Computed values

| Compound | Symmetry | Case | Functional | Remark | Result |
|---|---|---|---|---|---|
| wurtzite gallium nitride | - | Mn_Ga-Beᵢ complex, q = +1, S = 5/2, approximate Cs symmetry | HSE | - | total spin-up minus spin-down population of the Be atoms 0.02 electrons; total spin-up minus spin-down population of the Ga atoms 0.11 electrons; total spin-up minus spin-down population of the Mn atoms 4.52 electrons; total spin-up minus spin-down population of the N atoms 0.34 electrons |
| fluorinated wurtzite ZnO(101̄0) with 11.9 F/nm² | - | ligand transfer F* + B(CH3)3 → CH3* + BF(CH3)2, which hands CH3 to a top Zn atom (originally bonded to 4 F and 1 O), 1.34 nm² surface cell | r2SCAN+rVV10 | not checked against measurements; the surface is metastable, as it has a lower form | energy of the lowest-energy bound state located relative to the separated reactants -0.81 eV; ΔE_r from the lowest-energy bound state found to the separated products 0.79 eV |
| perovskite-type SrHfO₃ in which zinc replaces 1 of the hafnium atoms and lanthanum replaces 2 of the strontium atoms in 8 formula units | - | lowest-energy config. found, stress = 0, SG P1, pseudocubic a ≤ b ≤ c, single domain, 0 K, const. strain | r2SCAN+rVV10 with PBEsol's Born charges and ε∞ | not checked against measurements | effective k value along a over ±1 MV/cm 27.4; P(1 MV/cm) − P(0) along a in the stiffer sense 2.33 μC/cm2; stored energy density at 1 MV/cm along a (stiffer field polarity) 1.16 J/cm³; P_ind at 1 MV/cm along the more polarizable of +a and −a 2.34 μC/cm2; energy storage density at 1 MV/cm along the a axis, in the softer sense 1.17 J/cm³ |
| ordered Hf₀.₅Zr₀.₅O₂ | Pc | Al_Zr-Y_Hf complex, polar orthorhombic phase, Hf and Zr in alternate (001) planes, charge -2, atom: Al with 6 O at 1.86 to 2.09 Å, part of the defect | HSE06 ΔSCF on r2SCAN geometries | such values missed their lab check, which had only other elements | ΔE_B(Al 2p) relative to Al_Hf (q = -1) -0.20 eV |
| bare tetragonal SrTiO3(001), TiO2-ended | - | ordered monolayer of the sulfonic acid C18H38O3S (R-SO3H → RSO3* + H*, R = octadecyl, H* on a surface anion), molecules packed at 3.3 per nm², 1 to a cell | BEEF-vdW on rev-vdW-DF2 geometries | not checked against measurements | energy of reaction per attached molecule starting from the unfunctionalised substrate and the gas (negative if downhill) -3.56 eV |
| the aqueous cleavage of the Si-N bond of Si(NH2)2(OH)-N(SiH3)2 (a cluster model of silicon nitride) by water (helped by NH3) | - | 3 further explicit waters, etchant at 1 mol/L, associative path | ωB97M-V/SMD//B3LYP-D4 | this method missed its lab check | reactant complex (RC) electronic energy relative to infinitely separated reactants -43.2 kJ mol⁻¹; E_elec rel. to isolated reactants (TS1, Si-O formation, 2 × H transfer) -0.3 kJ mol⁻¹; electronic energy of the intermediate (IM, adduct) relative to the separated-reactant asymptote -67.3 kJ mol⁻¹; TS2 electronic energy (Si-N bond breaks, vs. free reactants) 9.7 kJ mol⁻¹; electronic energy ΔE of the product complex referenced to the free reactants -95.8 kJ mol⁻¹ |
| reaction SiOC(CH3)(CHC(CH3)(O))* → acac* + Si* on Co/Si-terminated CoSi2(110) | - | acac: acetylacetonate | r2SCAN+rVV10//rev-vdW-DF2 | not checked against measurements | ΔE of reaction with adsorbates at infinite separation -0.23 eV |
| zinc-blende Si₀.₅Ge₀.₅ | - | Ga_Si-Ga_Si complex, an ordered alloy, charge -1, spin 1/2, about C2v symmetry, nucleus: Si with 4 Ge at 2.39 to 2.41 Å, 4.58 Å from the atom with the most spin, mean of 4 alike | r2SCAN on HSE06 geometries | the cell is far too small for this state | Voronoi spin population of the atom 0.004 electrons |
| (101) face of α-cristobalite (SiO₂) bearing 4.9 single silanols (≡Si–OH) per square nanometre | - | reaction O-Zr(MeCp)2(OMe)* + NH3 → O-Zr(MeCp)2(NH2)* + MeOH (co-reactant's ligand exchange; following O-H* + Zr(MeCp)2Me(OMe) → O-Zr(MeCp)2(OMe)* + CH4; the grafted Zr is bonded to one O of the surface), 1.63 nm² supercell | HSE06-D3(BJ)//r2SCAN+rVV10 | - | calculated thin-slab band gap including surface states before the reaction 4.61 eV; top of the slab's occupied states referenced to vacuum before the step -5.89 eV; vacuum-aligned lowest empty level of the slab before the surface reaction -1.28 eV; calculated post-reaction bandgap of the thin slab with surface states included and any volatile product desorbed 5.00 eV; ε_HOMO of the product slab relative to the vacuum level after removal of any volatile product -6.00 eV; E_LUMO of the reacted slab vs. vacuum (any gas-phase product removed) -1.00 eV |
| gaseous Co(EtCp)H | - | name: (ethylcyclopentadienyl)hydridocobalt | G0W0@ωB97X-D3(BJ)//ωB97X-D3(BJ) | not checked against measurements | BE of occupied level 19 (levels counted from the highest, degeneracies grouped) 13.8 eV; BE of occupied level 20 (levels counted from the highest, degeneracies grouped) 13.8 eV; BE of occupied level 21 (levels counted from the highest, degeneracies grouped) 13.9 eV; BE of occupied level 22 (levels counted from the highest, degeneracies grouped) 13.9 eV; BE of occupied level 23 (levels counted from the highest, degeneracies grouped) 13.9 eV; BE of occupied level 24 (levels counted from the highest, degeneracies grouped) 14.7 eV |
| CoAl (cobalt aluminide) | Pm3̄m | uniaxial tension along [100] superimposed on a constant hydrostatic pressure of 4 GPa, other stress components relaxed, stress and strain relative to the hydrostatic state | RPBE | past the first instability in r2SCAN | true tensile stress at 57.5% strain 43.7 GPa; true tensile stress at 60% strain 44.0 GPa; true tensile stress at 62.5% strain 44.0 GPa; true tensile stress at 65% strain 43.8 GPa; true tensile stress at 67.5% strain 43.4 GPa; true tensile stress at 70% strain 42.7 GPa |
| bare W(110) slab | - | C atom (bonded to 3 H and N; one of 6 alike) of intact adsorbed SiH(NMe2)3, surface coverage 0.88 nm⁻² | r2SCAN+rVV10 | at best metastable, as a reacted form is lower | minimum C–H bond length 1.09 Å; longest C-H bond distance 1.10 Å; length of the C–N bond 1.48 Å; vertical offset Δz from the highest non-H atom of the pre-adsorption surface 3.1 Å |
| GaAs (F-43m) with Hg on 6.25% of the Ga sites (1.4×10²¹ cm⁻³) | - | periodic array of neutral dopants, at the undoped r2SCAN lattice, no spin-orbit coupling | r²SCAN | the same calculation in HSE06 missed its lab check | calculated doped-minus-undoped band gap difference using the host-like band edges -0.138 eV |
| isolated (0001)-oriented La₂O₃ film with 6 cation layers, taken from the hexagonal P-3m1 structure | - | indexed on a 3.9 × 3.9 × 6.1 Å cell, 2×2 cell, bare, 1 Sc for La per 53 Å² cell, dopants in the middle layers | r2SCAN on r2SCAN+rVV10 geometries | not checked against measurements | solution energy (taking up bixbyite Sc2O3 and giving off hexagonal La2O3) 0.989 eV per Sc; absolute difference in vacuum-level step between the doped and undoped films 0.47 eV |
| the reaction CH3CH2OH* → CH3CHOH* + H* on Mo(110) precovered with 2.3 acac per nm² | - | 1.75 nm² cell, acac: acetylacetonate | optB88-vdW//rev-vdW-DF2 | the same calculation in rev-vdW-DF2 missed its lab check on clean surfaces' barriers; the layer has a lower arrangement that the search missed; the clean surface's cell may differ in width | transition-state energy relative to that on the clean surface, both referenced to the gas phase 0.46 eV |
| AlTa₂C | P6₃/mmc | Bi_Ta | optB86b-vdW on r2SCAN geometries | not checked against measurements | dissolution energy of Bi with elemental bulk Bi and Ta as reference states 5.02 eV |
| reaction Ru(C2H5)Cp(CO)2* → Ru(cyclo[CCHCHCHCH])(C2H5)(CO)2* + H* on Ru(10-15) precovered with 4.1 C2H5 per nm² | - | surface cell area 1.69 nm² | r2SCAN+rVV10//rev-vdW-DF2 | the same calculation in rev-vdW-DF2 missed its lab check on clean surfaces' barriers; the barrier may be far too high, as the path may not begin at the reactant's lowest pose; it binds differently on the clean surface | transition-state energy relative to that on the clean surface, both referenced to the gas phase 1.75 eV |
| reaction Pt(CH3)2(CO)2* → Pt(CH3)(CO)2* + CH3* on Si-terminated PtSi(011) (axes b < a < c) precovered with 15.8 Si per nm² | - | surface cell area 1.58 nm² | RPBE//rev-vdW-DF2 | the barrier may be too high, as the path starts above the reactants' lowest state; the surface itself rearranges; the search may have missed a lower arrangement of the layer | apparent activation energy relative to the gas-phase reactant 0.83 eV; transition-state energy relative to that on the clean surface, both referenced to the gas phase 0.58 eV |
| H₂* → 2 H* on aluminum/iridium-terminated IrAl(110) precovered with 8.8 CH₃* per square nanometre | - | surface cell area 1.02 nm² | r2SCAN+rVV10//rev-vdW-DF2 | the same calculation in rev-vdW-DF2 missed its lab check on clean surfaces' barriers; the barrier may be too low, as DFT didn't follow the whole path | E_a from the adsorbed reactant 1.27 eV; reverse activation energy relative to the separately adsorbed products 2.32 eV; apparent activation energy relative to the gas-phase reactant 1.22 eV |
| SiH3(NMe2) adsorbed on Pt(111), with a quarter layer of O in fcc hollows (2×2) | - | coverage 0.94 per nm², reacted: split into SiC2H8N (on O and Pt) and OH (with O from the surface, unbound), 2 Si-H bonds opened and 1 N-H bond formed | r2SCAN+rVV10 | not checked against measurements; other products may be lower | reaction energy for chemisorption from the gas, with reaction at the surface (negative = exothermic) -5.40 eV |
| adsorbate-free Cu(111) surface | - | ordered monolayer of the alcohol C10H5F17O (R-OH → RO* + ½ H2, R = 1H,1H,2H,2H-perfluorodecyl) | r2SCAN+rVV10 on rev-vdW-DF2 geometries | this kind of calculation missed its lab check | surface coverage that minimizes the energy per molecule (out of 2.6, 3.04 and 3.64) 3.04 molecules/nm² |
| MoCl₅ + bare rutile SnO₂(110) system | - | coverage 0.78 per nm², reacted: split into MoCl3 (on O and Sn) and 2 × Cl (on Sn), 2 Mo-Cl bonds opened | r2SCAN+rVV10 | not checked against measurements; depends on the slab's thickness; other products may be lower | reaction energy for chemisorption from the gas, with reaction at the surface (negative = exothermic) -3.58 eV |
| gas-phase protolysis WH2Cp2 + CH3C(O)OH → WH(CH3C(O)O)Cp2 + H2 | - | - | transition-state theory with Eckart tunneling on ωB97M-V//ωB97X-D3(BJ) | this method missed its lab check on rates | decadic logarithm of the reaction rate constant in cm³ per molecule per second at 100 °C in the high-pressure limit -36.6; decadic logarithm of the reaction rate constant in cm³ per molecule per second at 200 °C in the high-pressure limit -31.9; decadic logarithm of the reaction rate constant in cm³ per molecule per second at 300 °C in the high-pressure limit -28.8; decadic logarithm of the reaction rate constant in cm³ per molecule per second at 400 °C in the high-pressure limit -26.6 |
| 2H-MoSe2 (P63/mmc) with P on 2.08% of the Se sites (6.7×10²⁰ cm⁻³) | - | bulk layered crystal, periodic array of neutral dopants, at the undoped r2SCAN+rVV10 lattice, no spin-orbit coupling | HSE06 on r2SCAN+rVV10 geometries | this method missed its lab check; the sampled k-points may miss some valleys | hole optical effective mass 0.908 m0; unscreened free-carrier plasma energy 1.01 eV |
| gaseous Co(CO)(NO)(thf) | - | name: carbonyl(nitrosyl)(tetrahydrofuran)cobalt | binary-encounter-Bethe (BEB) theory on Hartree-Fock orbitals with an ωB97M-V threshold | not checked against measurements; its ionization threshold is unsure; Hartree-Fock's electronic state differs from DFT's, so it's rougher; spin-contaminated | total electron-impact ionization cross section at the peak 18.8 Å²; peak position of the electron-impact ionization cross section 93 eV |
| diamond-cubic germanium | Fd3̄m | As_Ge-Bi_Ge complex, spin-polarized, total moment 0 μB at charge state +2 and 1 μB at charge state +1 | DD-r2SCAN + one-dimensional multiphonon theory with HSE06 coupling | one charge is never the lowest (negative U); the pair isn't bound at some charges; other routes probably dominate; such values missed their lab check badly, and real capture can be far faster | hole capture cross section by direct multiphonon emission at 300 K for the defect in charge state +1 8.8e-18 cm² |
| Si dangling bond backed by two O and one Si near the SiO₂/Si(111) interface | - | 1.4 Å into the amorphous SiO2 from interface 1, total charge 0, reaction: Si• + HCl → Si-Cl + H | RPBE | one path at one site in one model; the released atom ends up bonded, not free; not checked against measurements | formation energy of the final state from the neutral dangling bond and gas-phase HCl -0.14 eV |
| β-silicon nitride | - | vanadium substitutional on Si, charge 0, spin 1/2, about Cs symmetry, nucleus: Si with 4 N at 1.72 to 1.74 Å, 3.05 Å from the atom with the most spin, mean of 2 alike | PBEsol on HSE06 geometries | the isotropic part lacks core polarization | Fermi-contact hyperfine coupling a for silicon-29 -27.6 MHz; axial component b of the ²⁹Si hyperfine tensor (A∥ = a + 2b) -1.18 MHz |
| reaction Zr(Cp)* → Zr(cyclo[CCHCHCHCH])* + H* on Al-terminated D023-ZrAl3(110) | - | - | optB88-vdW//rev-vdW-DF2 | this method puts whole depositions too far uphill | ΔE of reaction with adsorbates at infinite separation 0.58 eV |
| Rh(100) with adsorbed CH₂CHC | - | - | r2SCAN+rVV10//rev-vdW-DF2 | the same calculation in rev-vdW-DF2 missed its lab check | energy of formation from CH₄(g) and H₂(g) 2.46 eV |
| hydroxylated α-Al₂O₃ (0001) with a bridging OH density of 15.3 nm⁻² | - | reaction O-H* + O-In(OH)2* → (O)2In(OH)* + H2O (condensation; following O-H* + InMe3 → O-InMe2* + CH4 and then O-InMe2* + H2O → O-InMe(OH)* + CH4 and then O-InMe(OH)* + H2O → O-In(OH)2* + CH4; the grafted In is bonded to one O and two OH of the surface), 1.37 nm² supercell | HSE06-D3(BJ)//r2SCAN+rVV10 | not checked against measurements | reaction energy to the separated products 1.32 eV; reaction energy to separated products at the most favourable site found 0.85 eV; reaction energy with the products still adsorbed 0.65 eV; energy required to desorb the gaseous product 0.67 eV |
| surface reaction CF₃CHO_ads → CF₃CO_ads + H_ads on Ir(111) with 2.9 × 10¹⁴ cm⁻² of preadsorbed I | - | surface cell area 1.03 nm² | harmonic transition-state theory on r2SCAN+rVV10//rev-vdW-DF2 | the same calculation in rev-vdW-DF2 missed its lab check on clean surfaces' barriers; any barrier to entering the layer is left out; only an estimate, as no saddle converged | log10(s_r) at 300 °C, with s_r the reactive sticking coefficient without blocking by the layer 0.0 |